We ran rev-vdW-DF2 on Mo3Se2Te6W [P3m1] (-3% uniaxial strain along [1-100]) and found that its electron effective mass is 0.50 m_0.
When magnesium metagermanate [P4mm] (at 1.5 GPa) is calculated with revPBE+D3(BJ), the electron effective mass is 0.25 m_0.
We ran PBEsol on Al2As4BIn [Pm] (-2.4% uniaxial strain along [100]) (remark: doubtful) and found that its electron effective mass is 0.25 m_0.
We ran PBEsol on N2NaNb [R-3m] (+3% biaxial strain in the (0001) plane, other dimensions held) and found that its electron effective mass is 0.73 m_0.
When CSi3O8 [P3m1] is calculated with RPBE, the electron effective mass is 0.75 m_0.
When Zn5S3Se2 [Cm] (+3% uniaxial strain along [001], other dimensions held) is calculated with r²SCAN, the electron effective mass is 0.16 m_0.
When NaPt2S3 [R-3m] is calculated with LDA, the electron effective mass is 0.39 m_0.
When InO6ScZn3 [R3m] is calculated with SCAN, the electron effective mass is 0.30 m_0.
When AlGaIn2O6 [Cm] is calculated with PBEsol, the electron effective mass is 0.21 m_0.
We ran AM05 on Al2O6SrTi [I-42m] and found that its electron effective mass is 1.33 m_0.
We ran r2SCAN+SOC on Cu3VO4 [I-42m] and found that its electron effective mass is 0.59 m_0.
We ran PBE on GaN5Sc3Y [R3m] (on the lattice of YSc3InN5) and found that its electron effective mass is 0.32 m_0.
When Mg3CdZn2O6 [Cm] (-1% biaxial strain in the (001) plane) is calculated with PBEsol, the electron effective mass is 0.24 m_0.
We ran GLLB-SC on SSeZn2 [P-4m2] (+1.5% biaxial strain in the (001) plane) and found that its electron effective mass is 0.15 m_0.
When Pb2SnTiO6 [Pmm2] (+2.25% shear strain between [100] and [001]) is calculated with PBEsol, the electron effective mass is 0.69 m_0.
When MoTe4W [P-6m2] is calculated with LDA, the electron effective mass is 0.41 m_0.
When Al5AsP4 [I-4] (-1% biaxial strain in the (001) plane) is calculated with PBEsol, the electron effective mass is 0.31 m_0.
When Al2NbO8Ta [Imm2] is calculated with PBE, the electron effective mass is 1.46 m_0.
When Ga3AlAs4 [Pm] (-1% biaxial strain in the (001) plane) is calculated with PBEsol, the electron effective mass is 0.05 m_0.
We ran WC on Y2ScAlO6 [R-3] and found that its electron effective mass is 0.85 m_0.
We ran r²SCAN on O2PbZn [P4/nmm] (+2% biaxial strain in the (001) plane) and found that its electron effective mass is 0.29 m_0.
We ran PBEsol on Sn3SiO8 [R-3] (-0.5% biaxial strain in the (0001) plane) and found that its electron effective mass is 0.18 m_0.
When MoSe4W [P-6m2] is calculated with rev-vdW-DF2, the electron effective mass is 0.53 m_0.
When type-VIII clathrate elemental silicon (at 0.5 GPa) is calculated with PBE, the electron effective mass is 0.67 m_0. In the lab, Si (phase not stated) at ambient pressure shows an electron mass of 0.19 m_e (lowest value of the anisotropic mass).